Simulation summary

La₂Pd₆Sb₃ in #189
functional: r2SCAN
remark: metallic, and in good metals electrons carry most of the heat
Pugh's ratio B/G: 3.52
longitudinal acoustic velocity: 3.91 km/s
transverse sound velocity: 1.77 km/s
mean sound velocity vm: 2.00 km/s
θD: 213 K
minimum lattice thermal conductivity: 0.53 W/m-K

Ca₂InS₄ in #2
functional: r2SCAN
Pugh's ratio B/G: 1.69
longitudinal acoustic velocity: 4.62 km/s
transverse sound velocity: 2.66 km/s
mean sound velocity vm: 2.95 km/s
θD: 306 K
minimum lattice thermal conductivity: 0.67 W/m-K

Zr₂GaAl₂ in #43
functional: r2SCAN
remark: metallic, and in good metals electrons carry most of the heat
Pugh's ratio B/G: 1.50
longitudinal acoustic velocity: 6.30 km/s
transverse sound velocity: 3.75 km/s
mean sound velocity vm: 4.15 km/s
θD: 468 K
minimum lattice thermal conductivity: 1.1 W/m-K

YFe₂B₆ in #71
functional: r2SCAN
remark: metallic, and in good metals electrons carry most of the heat
Pugh's ratio B/G: 1.26
longitudinal acoustic velocity: 8.92 km/s
transverse sound velocity: 5.54 km/s
mean sound velocity vm: 6.10 km/s
θD: 877 K
minimum lattice thermal conductivity: 2.6 W/m-K

Ba3Zn2Ge4 in C2/m
functional: r2SCAN
remark: metallic, and in good metals electrons carry most of the heat
Pugh's ratio B/G: 1.32
longitudinal acoustic velocity: 4.12 km/s
transverse sound velocity: 2.53 km/s
mean sound velocity vm: 2.80 km/s
θD: 276 K
minimum lattice thermal conductivity: 0.56 W/m-K

Sr₃AuSn₃ in #12
functional: r2SCAN
remark: metallic, and in good metals electrons carry most of the heat
Pugh's ratio B/G: 1.51
longitudinal acoustic velocity: 3.53 km/s
transverse sound velocity: 2.09 km/s
mean sound velocity vm: 2.32 km/s
θD: 219 K
minimum lattice thermal conductivity: 0.43 W/m-K

CaCuAuGa₂ in #119
functional: r2SCAN
remark: metallic, and in good metals electrons carry most of the heat
Pugh's ratio B/G: 3.95
longitudinal acoustic velocity: 3.69 km/s
transverse sound velocity: 1.61 km/s
mean sound velocity vm: 1.81 km/s
θD: 203 K
minimum lattice thermal conductivity: 0.54 W/m-K

MgZrPtZn in #216
functional: r2SCAN
remark: metallic, and in good metals electrons carry most of the heat
Pugh's ratio B/G: 2.80
longitudinal acoustic velocity: 4.56 km/s
transverse sound velocity: 2.24 km/s
mean sound velocity vm: 2.52 km/s
θD: 291 K
minimum lattice thermal conductivity: 0.76 W/m-K

CaAgO₂ in #12
functional: r2SCAN
Pugh's ratio B/G: 2.23
longitudinal acoustic velocity: 5.51 km/s
transverse sound velocity: 2.92 km/s
mean sound velocity vm: 3.26 km/s
θD: 410 K
minimum lattice thermal conductivity: 1.1 W/m-K

MgAl₂TiO₆ in #146
functional: r2SCAN
Pugh's ratio B/G: 1.84
longitudinal acoustic velocity: 9.70 km/s
transverse sound velocity: 5.44 km/s
mean sound velocity vm: 6.06 km/s
θD: 859 K
minimum lattice thermal conductivity: 2.6 W/m-K

La₅Cu₂Ge in #140
functional: r2SCAN
remark: metallic, and in good metals electrons carry most of the heat
Pugh's ratio B/G: 2.79
longitudinal acoustic velocity: 3.14 km/s
transverse sound velocity: 1.55 km/s
mean sound velocity vm: 1.74 km/s
θD: 171 K
minimum lattice thermal conductivity: 0.38 W/m-K

ScNbMo₄ in #216
functional: r2SCAN
remark: metallic, and in good metals electrons carry most of the heat
Pugh's ratio B/G: 2.96
longitudinal acoustic velocity: 5.93 km/s
transverse sound velocity: 2.86 km/s
mean sound velocity vm: 3.22 km/s
θD: 369 K
minimum lattice thermal conductivity: 0.96 W/m-K